{"formula": "trigonal ordered GaSe0.75S0.25", "sg": "P3m1, #156", "case": "V(Ga)^{0} (site 1 of 4), 32-atom cell, from the pure elements", "xc": "LDA", "remark": "doubtful: it includes the strain energy of another functional's geometry", "formation energy [eV]": 2.31}
{"formula": "monoclinic ordered PdSi0.25Ge0.75", "sg": "Pm, #6", "xc": "PET-OMAD-S (machine-learned potential)", "volume [Å³/atom]": 15.5}
{"formula": "orthorhombic BC2N", "sg": "Pmm2, #25", "case": "V(C)^{0} (next to 2 B and 2 C), 32-atom cell", "xc": "PBE", "mean outward shift of the defect site's first shell of neighbours [Å]": 0.029, "largest shift of a host atom [Å]": 0.116}
{"formula": "tetragonal Sc2Au2SnGe", "sg": "P-4m2, #115", "case": "Mn(Sc) (site 2 of 2), 1 in 8", "xc": "PBEsol", "remark": "doubtful: the moment doesn't fit the electron count, so bands are partly filled on this k-mesh", "net spin moment of the cell [μB]": 4.222, "largest spin moment on one atom [μB]": 4.001}
{"formula": "NbMoSe4", "sg": "Pmmn", "xc": "LDA", "remark": "doubtful", "density of states within about 0.4 eV of the Fermi level [states/eV per atom]": 0.496}
{"formula": "trigonal In2GaAsSb2", "sg": "P3m1, #156", "case": "(11-20) slab, 9.0 Å film", "xc": "PBE", "surface energy [J/m2]": 0.37}
{"formula": "orthorhombic RuIrNiSi6", "sg": "Imm2, #44", "case": "(100) slab, 5.8 Å film", "xc": "PBE", "remark": "doubtful: it includes the strain energy of another functional's geometry", "surface energy [J/m2]": 1.27}
{"formula": "CoNi3Si4", "sg": "Pm", "case": "neutral Co-on-Si antisite (site 1 of 4), 32-atom cell", "xc": "PBE", "density of states within about 0.4 eV of the Fermi level [states/eV per atom]": 0.416, "spin polarisation near the Fermi level [%]": -20.16, "net spin moment of the cell [μB]": 2.403, "largest spin moment on one atom [μB]": 1.697}
{"formula": "NiAs-type PtSb", "case": "(10-10) slab, 7.3 Å film", "xc": "WC", "work function [eV]": 4.59}
{"formula": "Na2Te", "sg": "Fm-3m", "case": "(110) surface, 10.2 Å film", "xc": "PBE", "electron affinity [eV]": 2.54}
{"formula": "ordered W0.5Mo0.5Se2", "case": "V(Mo)^{0} in a sheet, 36-atom cell, from the pure elements", "xc": "PET-OMat-S (machine-learned potential)", "formation energy [eV]": 4.59}
{"formula": "orthorhombic InGaAlAs3", "sg": "Imm2, #44", "case": "(010) slab, 6.2 Å film", "xc": "r²SCAN+D3(BJ)", "electron affinity [eV]": 4.70}
{"formula": "Sc2In2Al3N7", "sg": "R3m", "xc": "r2SCAN", "formation energy [eV/atom]": -1.13}
{"formula": "Zr2Sn2S7Se", "sg": "Cm", "case": "Cl substituting for S (site 5 of 5), 1 in 14", "xc": "PBE", "lattice constant a [Å]": 13.06, "lattice constant b [Å]": 7.663, "lattice constant c [Å]": 7.399, "mean distance from the doped site to its 3 nearest neighbours [Å]": 2.830, "change in volume per atom [%]": 1.647}
{"formula": "orthorhombic Cd2Ag2AsPO8", "sg": "Amm2, #38", "xc": "RPBE", "mean electron effective mass [m_e]": 0.31}
{"formula": "ScYO3", "sg": "Cm", "xc": "PBEsol", "mean electronic relative permittivity": 4.435, "long-wavelength refractive index (mean over directions)": 2.106}